Computed values

r2SCAN predicts that SmRu2Si2 (space group I4/mmm) has a density of states within about 0.2 eV of the Fermi level of 0.993 states/eV per atom, a spin polarisation near the Fermi level of 51.31 % and a largest spin moment on one atom of 5.500 μB. TM predicts that the (0001) surface of RhPd (space group P-3m1) (8.9 Å film) has a density of states within about 0.2 eV of the Fermi level of 1.693 states/eV per atom. LDA gives LaPdCuSn2 (space group P21/m) a density of states within about 0.2 eV of the Fermi level of 0.463 states/eV per atom. HSE06 predicts that the (10-10) face of Zr3RhGa5 (space group #189) (22.9 Å thin film) has a density of states within about 0.2 eV of the Fermi level of 0.270 states/eV per atom. PBEsol predicts that the (0 0 1) face of NbPtAu (space group #63) (6.9 Å thin film) has a density of states within about 0.2 eV of the Fermi level of 1.227 states/eV per atom. MS1 gives the (001) surface of Au2Ag3 (space group C2/m) (13.6 Å film) a density of states within about 0.2 eV of the Fermi level of 0.265 states/eV per atom. HSE06 predicts that MgYAu2 (space group P4/mmm) (remark: doubtful) has a density of states within about 0.2 eV of the Fermi level of 0.375 states/eV per atom and a mean Fermi velocity of 9.411 10⁵ m/s. HSE06 gives the (1 1 0) face of BaYPt2 (space group #123) (10.1 Å thin film) (remark: doubtful) a density of states within about 0.2 eV of the Fermi level of 0.423 states/eV per atom. PBEsol gives the (010) surface of Li3OsO4 (space group C2/m) (4.3 Å film) (remark: not the ground state) a density of states within about 0.2 eV of the Fermi level of 0.338 states/eV per atom, a spin polarisation near the Fermi level of 81.81 % and a largest spin moment on one atom of 1.109 μB. HSE06 predicts that the (11-20) surface of HfTaCN (space group R-3m) (4.8 Å film) (remark: doubtful) has a density of states within about 0.2 eV of the Fermi level of 0.349 states/eV per atom. r2SCAN+SOC predicts that the (100) surface of Zr2ZnN (space group Cmcm) (8.1 Å film) has a density of states within about 0.2 eV of the Fermi level of 0.640 states/eV per atom. HSEsol gives LaSnO (space group #129) a density of states within about 0.2 eV of the Fermi level of 0.197 states/eV per atom. PBEsol predicts that a (100) film of MgRuGa (about 10 Å thick (on the ordered crystal's own axes), with Al for the outermost Ga) has a density of states within about 0.2 eV of the Fermi level of 0.568 states/eV per atom. LDA gives the (11-20) face of Zr4AsN2S (space group #187) (6.8 Å thin film) a density of states within about 0.2 eV of the Fermi level of 0.558 states/eV per atom. LDA gives PtCu4 (space group #87) a density of states within about 0.2 eV of the Fermi level of 0.331 states/eV per atom. rev-vdW-DF2 predicts that Pd3Au3Cu2 (space group #71) has a density of states within about 0.2 eV of the Fermi level of 0.358 states/eV per atom.